Computed values

HSE06 hybrid DFT predicts that Li on Ga's site next to interstitial Li in wurtzite GaN in P63mc (charge 0, spin 1/2, about Cs symmetry, nucleus: N with 3 Ga at 1.94 to 1.97 Å and 1 Li at 1.96 Å, with the most spin) has an isotropic ¹⁴N hyperfine coupling a of 26.1 MHz, an axial ¹⁴N hyperfine coupling b (A∥ = a + 2b) of 35.4 MHz, a quadrupole coupling eQVzz/h of ¹⁴N of 4.16 MHz, a field-gradient asymmetry η of 0.06, a net spin on the atom (in its Voronoi cell) of 0.748 electrons and a net s spin on the atom (in its PAW sphere) of 0.019 electrons. PBEsol on rescaled r2SCAN geometries predicts that a free-standing 0.59 nm thick (001) film of TaAs in I41md (4 atomic layers, unlike faces with the top one Ta-terminated, with 8.4 N atoms/nm² adsorbed in an ordered layer on the top face) has a density of states at the Fermi level (per atom of the conductor) of 1.07 states/(eV atom). r2SCAN+rVV10 predicts that the etch step SF4(g) → F (on 1 Ge) + SF3 (on 1 Ge) (SF4 breaking its S-F bond) on bare Ge(111), with adatoms and rest atoms (2×2) (supercell cross-section 1.66 nm²) has a zero-point correction to the activation barrier (from the adsorbed state) of -0.02 eV, a zero-point correction to the transition-state energy (relative to the separated reactants) of -0.02 eV, a zero-point correction to the adsorption energy before reaction of 0 eV and a zero-point correction to the reaction energy (from the separated reactants to the product) of -0.03 eV. harmonic transition-state theory on r2SCAN+rVV10//rev-vdW-DF2 predicts that the elementary step Mo(CO)3* + * → Mo(CO)2* + CO* on Si-terminated Mo5Si3(110) (remark: the same calculation in rev-vdW-DF2 missed its lab check on barriers; the saddle has no imaginary mode on a rigid slab; the barrier may be too low, as DFT didn't follow the whole path) has a log10 of the forward rate constant in s⁻¹ (200 °C) of -5.4, a log10 of the forward rate constant in s⁻¹ (300 °C) of -2.1, a log10 of the forward rate constant in s⁻¹ (400 °C) of 0.2 and a log10 of the backward rate constant in s⁻¹ (300 °C, per site at unit coverages) of -3.1.